DFT results

| compound | space group | system | theory | remark | surface energy [J m⁻²] |
|---|---|---|---|---|---|
| chalcopyrite ZnGeSb₂(103) surface | #122 | - | r2SCAN+rVV10 | may be polar | 0.8 |
| magnesium beryllium telluride MgBeTe₂ | #122 | (103) face | r2SCAN+rVV10 | - | 0.6 |
| Zn₂GeSiP₄(110) surface | #82 | - | r2SCAN+rVV10 | - | 1.1 |
| Hf2Ni3Al5 | Cmc21 | (021) surface, no spin | r2SCAN | - | 2.0 |
| intermetallic Y₁₀NiAl₃(0001) surface | #194 | - | r2SCAN | - | 1.2 |
| C14 TiZn₂(101̄3) surface | #194 | - | r2SCAN | - | 1.8 |
| PZT 75/25 (Pb₄Zr₃TiO₁₂) | #6 | (031) face | r2SCAN | - | 1.0 |
| scandium platinum germanide Sc₃PtGe₃ | #12 | (101̄) face | r2SCAN | - | 1.4 |
| intermetallic CoSn(100) surface | #198 | spin-paired calculation | PBEsol | perhaps lowered by a distortion | 1.2 |
| In₂TeSe(101̄5) surface | #187 | - | r2SCAN+rVV10 | - | 0.5 |
| strontium metaniobate (SrNb₂O₆) | #15 | (111̄) face | r2SCAN | - | 0.7 |
| tricadmium silicate (Cd₃SiO₅) | #129 | (101) face | r2SCAN | may be polar | 1.5 |